Calculated properties

According to PET-OMat-S (machine-learned potential), LaRh2SbAs (P4/nmm) has an elastic stiffness constant C<sub>44</sub> of 43.57 GPa, a Poisson's ratio (Hill) of 0.360, a polycrystalline longitudinal sound velocity of 4.348 km/s, a polycrystalline shear wave velocity of 2.033 km/s and a Debye temperature Θ<sub>D</sub> from the average sound velocity of 248.9 K.

At the LDA level, SnGe3 (C2) shows a near-Fermi-level density of states (DOS, window half-width ≈ 0.4 eV) of 0.070 states/eV per atom.

At the HSE06 level, a neutral Ti interstitial in Ti4N3 (Cmmm) (28-atom cell) shows a near-Fermi-level density of states (DOS, window half-width ≈ 0.4 eV) of 0.367 states/eV per atom.

According to HSE06, In substituting for Sn in Tl2Sn2S3 (C2/c) (1 in 8) has a calculated largest spacing between adjacent energy levels near the Fermi level of 0.821 eV, a calculated HOMO-LUMO gap of 0.821 eV, a net spin magnetization integrated over the cell of 1 μ_B and a largest on-site spin moment of 0.267 μ_B.

At the r2SCAN+SOC level, the (010) surface of Au2Ag7Ga2 (C2/m) (4.0 Å film) (remark: doubtful: it includes the strain energy of another functional's geometry) shows a surface energy γ of 1.08 J/m^2.

According to HSE06, a (001)-oriented surface of barium tungstate (P2<sub>1</sub>/m, monoclinic) (21.8-Å-thick slab) has an electron affinity χ of 3.05 eV.

According to r2SCAN, the (100) surface of Nb2Ir2In (P4/mbm) (7.7 Å film) has a near-Fermi-level density of states (DOS, window half-width ≈ 0.2 eV) of 0.816 states/eV per atom.

According to PBEsol, a (10-10)-oriented surface of Sc<sub>6</sub>Sn<sub>2</sub>Si (P-62m, hexagonal) (6.6-Å-thick slab) has a surface energy γ of 1.44 J/m^2.

According to optB88-vdW, the (100) facet of InGaAl2P4 (I-42m) (film thickness 13.9 Å) (remark: doubtful: it includes the strain energy of another functional's geometry) has a surface energy γ of 1.21 J/m^2.

According to PBEsol, MgMoSe<sub>4</sub> (P2/c, monoclinic) has a mean atomic volume of 22.8 Å³/atom.

At the PET-OMAD-S (machine-learned potential) level, Ta<sub>4</sub>Re<sub>2</sub>MoIr (Pmmm, orthorhombic) shows a mean atomic volume of 16.0 Å³/atom.

At the r2SCAN level, a (010)-oriented surface of CsRbTlSb (Imm2, orthorhombic) (9.3-Å-thick slab) shows an IP of 2.23 eV.

According to HSE06, V<sub>N</sub><sup>0</sup> (site 5 of 6) in HfZrTi<sub>4</sub>N<sub>6</sub> (P3m1, trigonal) (48-atom cell, chemical potentials of the pure elements) (remark: doubtful: it includes the strain energy of another functional's geometry) has an E<sub>form</sub> of 2.59 eV.

According to PBEsol, a (100)-oriented surface of In<sub>4</sub>GeS<sub>3</sub> (Pmmn, orthorhombic) (5.5-Å-thick slab) has an electron affinity χ of 4.11 eV.

At the BEEF-vdW level, Pb<sub>Mo</sub> (6-fold site) in Mo<sub>5</sub>Ge<sub>3</sub> (C2/c, monoclinic) (1/20 substitution) shows a near-Fermi-level density of states (DOS, window half-width ≈ 0.4 eV) of 0.767 states/eV per atom.

At the HSE12 level, MgLa<sub>3</sub>O (Pm-3m, cubic) shows a near-Fermi-level density of states (DOS, window half-width ≈ 0.4 eV) of 0.647 states/eV per atom.

According to PBEsol, Li<sub>Al</sub> in Mn<sub>2</sub>CoAl (F-43m, cubic) (1/8 substitution) (remark: doubtful: the moment doesn't fit the electron count, so bands are partly filled on this k-mesh) has a net spin magnetization integrated over the cell of 14.22 μ_B and a largest on-site spin moment of 2.651 μ_B.

At the optB86b-vdW level, Ga<sub>Ag</sub> (site 1 of 2) in silver thiophosphate (Pmn2<sub>1</sub>, orthorhombic) (1/12 substitution) (remark: doubtful: it includes the strain energy of another functional's geometry) shows a ΔE<sub>sub</sub> of 0.08 eV.

At the r2SCAN+SOC level, MgAg<sub>2</sub>Sn (P4/mmm, tetragonal) shows a near-Fermi-level density of states (DOS, window half-width ≈ 0.4 eV) of 0.281 states/eV per atom.

According to PBEsol, Au<sub>Pd</sub> in HfPdCuIn (F-43m, cubic) (1/8 substitution) has a near-Fermi-level density of states (DOS, window half-width ≈ 0.4 eV) of 0.359 states/eV per atom.

At the HISS level, a (100)-oriented surface of TlSe-type InGaSe<sub>2</sub> (12.2-Å-thick slab) (remark: doubtful: it includes the strain energy of another functional's geometry) shows a surface energy γ of 0.13 J/m^2.

At the HSE12 level, Y<sub>Nb</sub> (site 2 of 2) in niobium diselenide (P6<sub>3</sub>/mmc, hexagonal) (1/12 substitution) shows a near-Fermi-level density of states (DOS, window half-width ≈ 0.4 eV) of 0.458 states/eV per atom.

At the LDA level, a (100) thin film of Ca<sub>3</sub>Mg<sub>2</sub>Al<sub>7</sub> (~14 Å thick, indexed on the ordered crystal's axes, outermost Al replaced by Sn) (remark: doubtful: a label or description may not fit the structure that was computed) shows a near-Fermi-level density of states (DOS, window half-width ≈ 0.2 eV) of 0.421 states/eV per atom.

At the PBEsol level, W substituting for Sn (10-fold site) in Pt2Sn3 (P63/mmc) (5.56% W) shows a near-Fermi-level density of states (DOS, window half-width ≈ 0.4 eV) of 0.387 states/eV per atom.